Calculated properties

According to r²SCAN, Tl2Li3Br5 (space group C2/m) (biaxially strained by +0.5% in the (001) plane) has an E_strain of 0.161 meV atom⁻¹ and an average in-plane stress (tensile positive) of 0.186 GPa. At the r²SCAN level, CsO (space group Cmce) (ε_[010] = +1.5%, uniaxial) shows an E_strain of 0.561 meV atom⁻¹ and an axial stress under uniaxial loading (tensile positive) of 0.452 GPa.